Simulation summary

the gas-phase dissociative ionization e⁻ + SnCl2(NH2) → SnCl(NH2)⁺ + Cl + 2 e⁻ by B2GP-PLYP-D3(BJ)//ωB97X-D3(BJ) (remark: not checked against measurements) → thermodynamic threshold energy at 0 K 10.84 eV
amorphous HfO2 surface with an OH density of 6.7 nm⁻², reaction [C2H5O]* + Ru(EtCp)2 → EtCp* + [C2H5O]Ru(EtCp) (Ru(EtCp)2 = bis(ethylcyclopentadienyl)ruthenium) at a full inhibitor layer of ethanol (bound by EtOH + OH* → C2H5O* + H2O; 5.9 per nm²), surface cell area 1.19 nm² by HSE06-D3(BJ)//r2SCAN+rVV10 (remark: not checked against measurements; an inhibitor lifts off the surface, over an unknown barrier; from a constrained structure, not a true saddle; one patch of a glass that a learned potential made) → apparent activation energy relative to the separated reactants 4.35 eV, reaction barrier from the adsorbed state 5.22 eV
α-quartz SiO2, O_i-O_i pair, charge -2, atom: Si with 5 O at 1.67 to 1.76 Å, 1.5 Å from the defect by HSE06 ΔSCF on r2SCAN geometries (remark: such values missed their lab check; the frozen core may make Si's shifts 10 to 20% too large) → Si 2p core-electron binding energy shift (ΔCEBE) relative to the pristine lattice -2.59 eV
lone potassium atom on a free-standing one-layer 1H-WS2 membrane with a small pore of two neighbouring missing S columns by RPBE on r2SCAN+rVV10 geometries (remark: the same calculation in r2SCAN+rVV10 missed its lab check) → binding energy at the most stable site, relative to the free atom (positive = bound) 2.32 eV, energy of the transition state for crossing the sheet, with the free atom as zero 3.90 eV, energy at the most stable site relative to an adatom on the pristine sheet -1.57 eV, relative energy of the pass-through transition state (zero: adatom on pristine sheet) 4.65 eV
In-Ga-Zn oxide (amorphous, 1:2:1 metal atomic ratio), O atom (neighbours Zn at 1.97 Å (which has 4 O), Zn at 2.00 Å (4 O), In at 2.14 Å (4 O), In at 2.21 Å (6 O); 3.53 Å from the defect) at an O vacancy holding one H (charge 0; as H on metal; the missing O was bonded to 2 In, 1 Ga and 1 Zn; nearest metals In at 1.7 Å, Zn at 1.9 Å, Ga at 2.5 Å, In at 2.7 Å and Zn at 3.9 Å) by r²SCAN (remark: a learned potential made the glass; this form is never the stable one in HSE06) → integrated s spin density within the atom's PAW sphere 0.003 electrons, spin-up minus spin-down p occupancy of the atom's PAW sphere 0.026 electrons
amorphous InGaZnO4 of low density (5.53 g/cm³), In atom (neighbours O at 2.05, 2.30, 2.33 and 2.35 Å; nearest metal In at 3.22 Å; 2.09 Å from the defect) with the most spin in its sphere at an O vacancy (charge +1; the missing O was bonded to 3 In; nearest metals In at 2.1 Å, In at 2.3 Å, In at 2.4 Å, Ga at 3.6 Å and Zn at 3.7 Å) by HSE06 on r2SCAN geometries (remark: a learned potential made the glass; this form is never the stable one in HSE06) → integrated s spin density within the atom's PAW sphere 0.189 electrons, spin-up minus spin-down p occupancy of the atom's PAW sphere 0.057 electrons, n_d↑ − n_d↓ in the atom's PAW sphere -0.001 electrons
isolated neutral Ar–Ar diatomic system, lowest electronic state found, relative to the separated-atom limit by scalar-relativistic PBE0 (remark: the same calculation in r2SCAN missed its lab check on noble gases' repulsion below 80 eV) → pair interaction energy at an interatomic distance of 2.8 Å 0.249 eV, pair interaction energy at an interatomic distance of 3 Å 0.111 eV, pair interaction energy at an interatomic distance of 3.25 Å 0.036 eV
gas-phase dissociative ionization e⁻ + Ni(CO)3(py) → Ni(CO)2(py) + CO⁺ + 2 e⁻, py: pyridine by ωB97M-V//ωB97X-D3(BJ) (remark: not checked against measurements) → thermodynamic threshold energy at 0 K 15.14 eV
reaction ZrCl* → Zr* + Cl* on Si-terminated ZrSi2(021) (axes c < a < b) by optB88-vdW//rev-vdW-DF2 (remark: the same calculation in rev-vdW-DF2 missed its lab check) → intrinsic activation energy of the surface step, from the adsorbed reactant 1.37 eV
gas-phase reaction LaCp3(NHMe2) → LaCp3 + HNMe2 by r2SCAN-D4//PBE0-D3(BJ) (remark: not checked against measurements) → enthalpy of bond dissociation at 298 K 79.7 kJ/mol
gaseous Mg(thd), name: (2,2,6,6-tetramethyl-3,5-heptanedionato)magnesium by ωB97X-D3(BJ) → ZPE 7.747 eV
SiI3(ads) on HfSi(210) (Si-term., b < c < a) by rev-vdW-DF2 (remark: an adsorbate has partly split; some starts fell apart, so it may be short-lived) → shortest I–Hf bond length between adsorbate and surface 2.84 Å, shortest Si(adsorbate)–Si(surface) bond length 2.42 Å, d_max(I-Si) within the adsorbate 3.01 Å
neutral V atom interacting with a neutral La atom in vacuum, lowest-energy electronic solution found, head-on encounter, energy as E_CM by scalar-relativistic r2SCAN (remark: not checked against measurements; r2SCAN's free V atom has a configuration that isn't the lowest in CCSD(T); r2SCAN's free La atom has a configuration that isn't the lowest in CCSD(T)) → classical turning point at 1 eV 1.780 Å, classical turning point at 3 eV 1.699 Å, classical turning point at 10 eV 1.545 Å, classical turning point at 30 eV 1.347 Å, classical turning point at 100 eV 1.087 Å
Ba3Ga2Al3 [P6_3/mmc, hexagonal], r2SCAN-relaxed structure by LAK → a-axis ρ₀λ figure of merit in the constant-mean-free-path approximation 32.4 ×10⁻¹⁶ Ω m², resistivity–mean free path product for transport along c, constant-λ approximation 29.4 ×10⁻¹⁶ Ω m², ρλ product (constant mean free path, from the direction-averaged conductivity) 31.3 ×10⁻¹⁶ Ω m²
Ni in fcc Cu: grain-boundary diffusion, Σ9 (221)[1-10] symmetric tilt by PBEsol (remark: the same calculation in r2SCAN missed its lab check) → energy of the segregated solute minus that at its most stable site in bulk Cu 0.00 eV
reaction N(CH3)3(a) → CH3N(CH2)CH3(a) + H(a) on δ-Ni2Si(100), Ni termination, b < a < c axis convention by harmonic transition-state theory on rev-vdW-DF2 (remark: this method missed its lab check on barriers) → log10 of the rate constant of the forward reaction in s⁻¹ at 200 °C 2.5, log10 of the rate constant of the forward reaction in s⁻¹ at 300 °C 4.2, log10 of the rate constant of the forward reaction in s⁻¹ at 400 °C 5.5, log10 of the reverse rate constant in s⁻¹ at 300 °C, per site at unit coverages 7.3, log₁₀ of the surface reaction probability per collision from the gas phase at 300 °C -0.3
the reaction CCHCHCHC* → CCHCHCC* + H* on IrAl(110) by non-spin-polarized r2SCAN+rVV10//rev-vdW-DF2 (remark: the same calculation in rev-vdW-DF2 missed its lab check; these minima needn't be the lowest) → ΔE‡_fwd relative to the local minimum adjoining the TS on the reactant side 0.856 eV, intrinsic reverse barrier from the local minimum adjoining the transition state on the product side 0.677 eV
gaseous Rh(hfac)(C2H4), name: (ethylene)(hexafluoroacetylacetonato)rhodium by binary-encounter-Bethe (BEB) theory on Hartree-Fock orbitals with an ωB97M-V threshold (remark: not checked against measurements; Hartree-Fock's electronic state may differ from DFT's) → total EI cross section (10 eV) 0.539 Å², total EI cross section (12 eV) 1.27 Å², total EI cross section (15 eV) 2.89 Å², total EI cross section (20 eV) 6.32 Å², total EI cross section (30 eV) 13.8 Å², total EI cross section (50 eV) 21.8 Å²
monoclinic (P21/c) ZrO2 with Sc on 12.5% of the cation sites and compensating vacancies on 3.12% of the O sites, stress-free, one quasi-random Zr28Sc4O62 cell by PBEsol (remark: not checked against measurements; the polar phase is strongly distorted) → energy relative to the polar o-phase (Pca2_1) -44.3 meV per formula unit
gas-phase fragmentation of the SiO(OH)⁻ anion to SiO⁻ and neutral OH by ωB97M-V//ωB97X-D3(BJ) (remark: not checked against measurements) → fragmentation energy at 0 K 5.10 eV
N2 adsorbed on TiN(111) terminated by a NH monolayer that continues the N sublattice, molecular adsorption, coverage 1.08 nm⁻² by rev-vdW-DF2 (remark: not checked against measurements; an idealized termination) → adsorbate binding energy E_b (more negative = stronger binding) -0.10 eV
β-Si3N4 [P6_3/m, hexagonal], vanadium replacing Si, total magnetic moment 0 μB for q = +1 and 1 μB for q = 0 by HSE06 (remark: such energies were too low in their lab check) → vertical emission energy for radiative electron capture at charge state +1 3.91 eV, vertical electron photoionization energy of the defect in charge state 0 5.33 eV, vertical photoluminescence energy for hole capture at charge 0 0.44 eV, vertical optical ionization energy, hole to the valence band, initial charge state +1 1.86 eV
gas-phase dissociative electron attachment e⁻ + tBuSH → tBu + SH⁻, parent molecule: tert-butanethiol by r2SCAN-D4//ωB97X-D3(BJ) (remark: not checked against measurements) → thermodynamic threshold energy at 0 K 0.54 eV
Si(111):H (1 H per top Si), etch step (*Si)Ge(OH)3 + HF(g) → *SiH + GeF(OH)3(g) (HF breaking the last Ge-Si back bond), cell area 1.15 nm² by HSE06-D3(BJ)//r2SCAN+rVV10 with a CCSD(T) cluster correction (remark: r2SCAN+rVV10 missed its lab check on barriers) → activation energy E_a with respect to the adsorbed reactant state 2.32 eV, E_TS (relative to separated reactants) 1.83 eV, E_a,rev (from adsorbed products) 2.09 eV